First-principles data

monoclinic Na₂ZnSnO₄ (C2/m) was studied in WC, where its computed electronic band gap equals 1.7 eV.
monoclinic ordered Ge₀.₇₅Si₀.₂₅ (P2/m) was studied in GFN1-xTB (tight binding), where its lowest ω_opt(Γ) (< 0 if imaginary) equals 53.84 cm-1.
GaAl4P5 (I-4m2) was studied in PBE (remark: without LO-TO splitting), where its highest-frequency Γ mode without LO–TO splitting equals 467 cm-1.
Within rev-vdW-DF2, monoclinic ScTaO₄ (P2₁) (under uniaxial strain of +1% in the [100] direction, other dimensions fixed) is found to have a computed electronic band gap of 3.2 eV.